Simulation summary

crystal  symmetry  system  theory  remark  lowest zone-centre optic mode frequency (negative when imaginary) [cm-1]
Zn5NiO6  C2/m  -  PET-OMat-S (machine-learned potential)  -  124.3
RbInSe  Cmcm  +1% uniaxial strain parallel to [010]  DFT-PBEsol  -  42.38
Heusler MnCo₂Ge  -  uniaxial ε_[111] = +1.6%, ε_⊥ = 0  MACE-MPA-0 (machine-learned potential)  -  192.7
GdCuMnGe₂  I4̄m2  -2.4% isotropic strain within the (100) plane  DFT-r2SCAN  -  91.51
Ga₂Al₂PSb₃  R3m  -  DFT-r2SCAN  -  42.90
Zr3GeO8  C2/m  -  rigid-ion Morse (force field)  -  168.5
SnGeSeTe  R3m  -  BEEF-vdW  -  51.24
Na₂GeN₂  I4/mmm  -1.5% isotropic strain within the (100) plane  DFT-r2SCAN  -  90.48
In2SeMoO8  Cmmm  -  DFT-r2SCAN  doubtful  -545.7
CaAl₂SnO₆  R3  -  MACE-MPA-0 (machine-learned potential)  -  166.4
SiGeO4  P1  -  MACE-MPA-0 (machine-learned potential)  -  56.32
TiHg  Pmma  on the lattice of TiAu  DFT-PBEsol  -  74.23